Compound & Space group & System & Method & Remark & Result \\
\hline
B-tantalum pentoxide & - & at a pressure of 2 GPa & vdW-DF-cx & doubtful & hole effective mass m$_{h}$* harmonically averaged over directions 4.808 mₑ \\
GaAlO$_{3}$ & Cm, no. 8 & uniaxial strain ε = +2% along [010] & PBE & - & hole effective mass m$_{h}$* harmonically averaged over directions 4.118 mₑ; strain energy 3.385 meV per atom; uniaxial stress (+ tensile, − compressive) 5.410 GPa \\